DFT results

With r²SCAN, we obtain for the ordered Hf₀.₂₅Zr₀.₇₅C(100) surface (Pm3̄m) (remark: on the HfZrC2 side of (100), N next to Hf, H to C and Hf) a barrier to splitting adsorbed NH3 in r2SCAN of 0.84 eV and a transition-state energy for splitting NH3 in r2SCAN of 0 eV.

Calculations on the (011) surface of VNi14Si (Pmmm) with r²SCAN (remark: on the VNi7 side of (011), N next to V, H to Ni and V) yield a barrier to splitting adsorbed NH3 in r2SCAN of 0.91 eV and a transition-state energy for splitting NH3 in r2SCAN of -0.35 eV.

Calculations on the Ba₃ZnO(100) surface (Pnma) with r²SCAN (remark: on (100), N next to Ba, H to Ba and O) yield a barrier to splitting adsorbed NH3 in r2SCAN of 0.36 eV and a transition-state energy for splitting NH3 in r2SCAN of -0.19 eV.

Calculations on the CoSc₅S₄(001) surface (I4/m) with r²SCAN (remark: on (001), N next to Co and Sc, H to Co) yield a barrier to splitting adsorbed NH3 in r2SCAN of 0.52 eV and a transition-state energy for splitting NH3 in r2SCAN of -0.47 eV.